Calculated properties

Formula & Symmetry & Case & Functional & E$_{vac}$ − E$_{CBM}$ [eV] \\
\hline
AgAlTeS (1 1 $\bar{1}$) & No. 9 & outermost layer Ag, subsurface S, from the bulk band edges & r2SCAN+rVV10 & 3.6 \\
La$_{3}$YO$_{6}$ (14$\bar{5}$0) & No. 148 & outermost layer O, subsurface LaO, from the bulk band edges & HSE & -0.2 \\
Zn$_{2}$MnTa$_{2}$O$_{8}$ (1 1 0) & No. 15 & outermost layer Zn (out of ZnO), subsurface O, O (out of ZnO) and Mn, from the bulk band edges & r2SCAN+U & 2.5 \\
ReOF$_{4}$ (0 0 1) & No. 15 & outermost layer O, subsurface F and ReF$_{2}$, from the bulk band edges & r2SCAN+rVV10 & 5.3 \\
CuAl$_{5}$S$_{8}$ (1 0 0) & No. 216 & outermost layer half a layer of Cu, subsurface 2 S, from the bulk band edges & HSE & 3.6 \\
Te$_{2}$SeO$_{7}$ (1 1 0) & No. 31 & outermost layer O, subsurface O and O, from the bulk band edges & HSE & 3.6 \\
Mg14CdZnO16 & Pmmm & (010) surface, ending in Mg3CdO4 over Mg4O4, from the bulk band edges & r²SCAN & 0.5 \\
Ba$_{3}$CoRu$_{2}$O$_{9}$ (0 0 1) & No. 63 & outermost layer half a layer of Co, subsurface BaO$_{3}$, from the bulk band edges & r2SCAN+U & 3.3 \\
Cu2InO4 & I41/a & (101) surface, ending in O over InO, from the bulk band edges & HSE & 5.2 \\
tetragonal As$_{2}$O$_{5}$ (1 0 1) & - & outermost layer As, subsurface O and O, from the bulk band edges & r²SCAN & 6.0 \\
Ba2MnTeO6 & Fm-3m & (100) surface, ending in half a plane of Ba over O, from the bulk band edges & r2SCAN+U & 1.5 \\
TiNbSbO$_{6}$ (0 0 1) & No. 2 & outermost layer half a layer of Sb, subsurface 2 O, from the bulk band edges & HSE & 3.0 \\
Ba$_{2}$Ca(BO$_{3}$)$_{2}$ (2 0 $\bar{1}$) & No. 12 & outermost layer BO, subsurface Ba, from the bulk band edges & HSE & 0.3 \\
Gd$_{2}$SiO$_{5}$ (2 0 $\bar{1}$) & No. 15 & outermost layer O, subsurface O, from the bulk band edges & HSE & 0.9 \\
K$_{2}$Na(NH$_{2}$)$_{3}$ (0 0 1) & No. 84 & outermost layer half a layer of K, subsurface 2 H, from the bulk band edges & HSE & 1.1 \\
LaPS & Pnma & (001) surface, ending in S over S and La, from the bulk band edges & HSE & 4.6 \\
CaBi$_{2}$O$_{6}$ (11$\bar{2}$1) & No. 162 & outermost layer half a layer of Bi, subsurface O, from the bulk band edges & HSE & 5.0 \\
BaGa$_{2}$Sb$_{2}$ (1 0 0) & No. 62 & outermost layer Ga, subsurface Ba, from the bulk band edges & HSE & 3.1 \\
MgRu$_{2}$O$_{6}$ (1 0 0) & No. 136 & outermost layer 2 O, subsurface O, from the bulk band edges & HSE & 6.0 \\
Mg4VN4 & P-1 & (010) surface, ending in Mg over Mg and 2 N, from the bulk band edges & r²SCAN & 3.7 \\
Na$_{2}$GeTeO$_{6}$ (0001) & No. 163 & outermost layer Na, subsurface 3 O, from the bulk band edges & r²SCAN & 1.4 \\
ScInS$_{2}$ (10$\bar{1}$10) & No. 166 & outermost layer S, subsurface ScIn, from the bulk band edges & HSE & 3.8 \\
MgBeSe$_{2}$ (1 0 2) & No. 122 & outermost layer Se, subsurface Mg$_{2}$Be$_{2}$Se$_{2}$, from the bulk band edges & r²SCAN & 3.0 \\
CaMgB$_{14}$ (0 1 1) & No. 74 & outermost layer CaB$_{2}$, subsurface 2 B, from the bulk band edges & HSE & 3.4 \\